Computed values

With DFT-r2SCAN, we obtain for the (11-20) surface of rhombohedral In2SSc2 (space group R-3m, rhombohedral) (3.5 Å film) a work function Φ of 3.76 eV.

Calculations on a slab cut parallel to the (001) plane of Au2Ni4Si7 (about 8 Å thick, with Co for the outermost Ni) with TM yield a work function Φ of 4.84 eV.